mBJ run on Sn3SiO8 (P2, no. 3) finished: electron effective mass = 0.28 m_e